First-principles data

SrZnSnSe4 [Fdd2, #43]
functional: r²SCAN
net magnetization: 0.00 Bohr magnetons per atom

Mg3MoN4 [P63mc], (11-20) surface
functional: r²SCAN
surface energy σ: 1.31 J m⁻²

Sr8Ru4WTeO24 [P-1], (001) surface
functional: r²SCAN
surface energy σ: 0.66 J m⁻²

CrS2 [P-3m1]
functional: r2SCAN+rVV10
shear modulus: 30 GPa
Young's modulus: 77 GPa